First-principles data

Formula; Symmetry; Case; Theory; Remark; Result; experiment
ZnMoN2; No. 194; -; DFT-LDA; -; volume per atom 10 Å³/atom; -
LiK2BiCl6; R3; on the lattice of LiAg2BiCl6; GGA-PBEsol; without LO-TO splitting; maximum zone-center phonon frequency (no LO-TO splitting) 335 cm^-1; -
LaAlCl6; No. 225; -; AM05; -; "Poisson's ratio (Voigt–Reuss–Hill average) 0.324; isotropic aggregate VP 5.071 km/s; speed of sound (shear waves, polycrystal) 2.590 km/s; Debye temperature (elastic) 269.2 K"; -
Co2RhNi3Mg6; No. 71; under biaxial strain of +2% in the (001) plane; r2SCAN+SOC; -; calculated band gap Eg 0.0 eV; -
Ca2Mn2Ge2C; No. 12; -; HSE12s; -; calculated band gap Eg 0.0 eV; -
K2MnCl4Br2; No. 139; (001) biaxial strain, ε∥ = +2.4%, ε⊥ = 0; MACE-MPA-0 (machine-learned potential); without LO-TO splitting; maximum zone-center phonon frequency (no LO-TO splitting) 319 cm^-1; -
alpha-quartz SiO2; P3221; -; LDA+U; -; calculated band gap Eg 6.1 eV; band gap 8.9 eV (α-quartz)
ordered Ba0.5Ca0.5Te; No. 123; -; r²SCAN; -; "volumetric mass density 4.617 g cm⁻³; average nearest-neighbour interatomic distance 3.386 Å; cell length a 4.793 Å; unit-cell edge length c 6.772 Å; average distance from the Ba site to its 6 nearest neighbors 3.388 Å"; -
Y2SbSe; No. 166; -; WC; -; "mean density of states in a window of roughly ±0.2 eV centred on EF 0.386 states/eV per atom; mean magnitude of the group velocity on the Fermi surface 6.282 10⁵ m/s"; -
HfCr2; No. 227; -; HSE; -; calculated band gap Eg 0.0 eV; -
Sc3Zn2Ge; No. 164; -; DFT-LDA; -; E_form -0.6 eV atom⁻¹; -
LaIn2BiTe2S2; No. 10; -; LMBJ; doubtful; mh* (harmonic average over directions) 0.080 mₑ; -